Computed values

We ran HSE06 on HfNbO₄ [Cmmm, No. 65] and found that its calculated direct gap E$_g$^dir is 1.69 eV. When monoclinic C$_6$H$_6$NNaO$_3$S [P2$_1$/c] is calculated with HSE06, the calculated direct gap E$_g$^dir is 4.27 eV and the calculated electronic band gap E$_g$ with SOC included is 4.13 eV. We ran GW (G₀W₀@r2SCAN) on 4H-carborundum and found that its calculated direct gap E$_g$^dir is 4.70 eV, its Z factor at the valence band edge is 0.80 and its spectral weight of the quasiparticle peak at the CBM is 0.83. In experiments on SiC (3C, F-43m), the smallest direct gap is 6.0 eV (298 K). When rhombohedral BiNi$_2$FeO$_6$ [R3] is calculated with r2SCAN+U, the calculated direct gap E$_g$^dir is 1.01 eV and the calculated electronic band gap E$_g$ with SOC included is 0.94 eV. When orthorhombic TaI$_2$Br$_2$ [Immm] is calculated with HSE06, the calculated direct gap E$_g$^dir is 1.84 eV, the calculated electronic band gap E$_g$ with SOC included is 1.75 eV and the calculated minimum direct band gap with spin-orbit coupling is 1.75 eV. When monoclinic TlCu$_2$ICl$_2$ [P2$_1$/m] is calculated with HSE06, the calculated direct gap E$_g$^dir is 3.31 eV, the calculated electronic band gap E$_g$ with SOC included is 3.13 eV and the calculated minimum direct band gap with spin-orbit coupling is 3.13 eV. When monoclinic AmNbO$_4$ [P2/c] is calculated with HSE06, the calculated direct gap E$_g$^dir is 3.36 eV. We ran HSE06 on C14H10Cl2N4 [C2/c] and found that its calculated direct gap E$_g$^dir is 3.55 eV and its calculated electronic band gap E$_g$ with SOC included is 3.49 eV. We ran HSE06 on rhombohedral Sr$_3$PuO$_6$ [R-3] and found that its calculated direct gap E$_g$^dir is 2.80 eV. When Rb4Ca3Cl10 [I4/mmm] is calculated with HSE06, the calculated direct gap E$_g$^dir is 6.53 eV and the calculated electronic band gap E$_g$ with SOC included is 6.34 eV. When rhombohedral Co$_2$FeGeO$_6$ [R3] is calculated with HSE06, the calculated direct gap E$_g$^dir is 3.07 eV. We ran HSE06 on monoclinic AsP$_3$ [Pm] and found that its calculated direct gap E$_g$^dir is 0.51 eV, its calculated electronic band gap E$_g$ with SOC included is 0.39 eV and its calculated minimum direct band gap with spin-orbit coupling is 0.51 eV. When monoclinic dirubidium carbonate [P2$_1$/c] is calculated with r2SCAN, the calculated direct gap E$_g$^dir is 4.16 eV. When tetragonal CuFeCrO$_4$ [P4$_1$22] is calculated with HSE06, the calculated direct gap E$_g$^dir is 3.18 eV. When Rb2ScIO6 [R-3m] is calculated with HSE06, the calculated direct gap E$_g$^dir is 3.70 eV, the calculated electronic band gap E$_g$ with SOC included is 3.70 eV and the calculated minimum direct band gap with spin-orbit coupling is 3.70 eV. When In7GaO12 [C2/c] is calculated with HSE06, the calculated direct gap E$_g$^dir is 2.69 eV and the calculated electronic band gap E$_g$ with SOC included is 2.66 eV. When Cs₂PdI₂Br₄ [I4/mmm, No. 139] is calculated with HSE06, the calculated direct gap E$_g$^dir is 1.44 eV, the calculated electronic band gap E$_g$ with SOC included is 0.99 eV and the calculated minimum direct band gap with spin-orbit coupling is 1.36 eV. When Pr2NpO6 [Pnnm] is calculated with HSE06 (remark: 4f levels left out), the calculated direct gap E$_g$^dir is 4.13 eV. We ran HSE06 on rhombohedral K$_3$In$_3$RuO$_8$ [R-3m] and found that its calculated direct gap E$_g$^dir is 1.88 eV. We ran r2SCAN+rVV10 on SrPb₂USe₆ [R3, No. 146] and found that its calculated direct gap E$_g$^dir is 0.81 eV and its calculated electronic band gap E$_g$ with SOC included is 0.54 eV. When tetragonal KLi$_2$BN$_2$ [I4/mmm] is calculated with HSE06, the calculated direct gap E$_g$^dir is 4.96 eV and the calculated electronic band gap E$_g$ with SOC included is 4.43 eV. When trigonal Zn$_2$TeSe [P3m1] is calculated with HSE06, the calculated direct gap E$_g$^dir is 1.50 eV, the calculated electronic band gap E$_g$ with SOC included is 1.21 eV and the calculated minimum direct band gap with spin-orbit coupling is 1.21 eV. In experiments on ZnSe0.5Te0.5 (alloy, F-43m), the band gap is 2.12 eV. When Tl2AgAsCl6 [I4/m] is calculated with HSE06, the calculated direct gap E$_g$^dir is 3.33 eV, the calculated electronic band gap E$_g$ with SOC included is 2.35 eV and the calculated minimum direct band gap with spin-orbit coupling is 3.29 eV. When triclinic K$_2$NaH$_2$IO$_6$·4H$_2$O [P-1] is calculated with HSE06, the calculated direct gap E$_g$^dir is 4.76 eV, the calculated electronic band gap E$_g$ with SOC included is 4.76 eV and the calculated minimum direct band gap with spin-orbit coupling is 4.76 eV. When monoclinic Rb$_2$MgPaSe$_4$ [P2/m] is calculated with HSE06, the calculated direct gap E$_g$^dir is 2.06 eV. When monoclinic Sr$_2$RhZrO$_6$ [C2/m] is calculated with HSE06, the calculated direct gap E$_g$^dir is 1.47 eV. We ran HSE06 on RbV4S8 [C2/m] and found that its calculated direct gap E$_g$^dir is 0.43 eV. We ran HSE06 on monoclinic Li$_2$FeCr(PO$_4$)$_2$ [P2$_1$/m] and found that its calculated direct gap E$_g$^dir is 3.57 eV. When monoclinic Ba$_6$Zn$_7$F$_{26}$ [C2/m] is calculated with HSE06, the calculated direct gap E$_g$^dir is 7.10 eV and the calculated electronic band gap E$_g$ with SOC included is 6.98 eV. When monoclinic Ba$_2$GeTe$_2$S$_2$ [P2$_1$/m] is calculated with HSE06, the calculated direct gap E$_g$^dir is 1.79 eV, the calculated electronic band gap E$_g$ with SOC included is 1.49 eV and the calculated minimum direct band gap with spin-orbit coupling is 1.66 eV. When ZnMoN2 [P63/mmc] is calculated with HSE06, the calculated direct gap E$_g$^dir is 2.37 eV and the calculated electronic band gap E$_g$ with SOC included is 0.98 eV. We ran HSE06 on rhombohedral LiThNSe [R-3m] and found that its calculated direct gap E$_g$^dir is 2.91 eV, its calculated electronic band gap E$_g$ with SOC included is 2.65 eV and its calculated minimum direct band gap with spin-orbit coupling is 2.85 eV.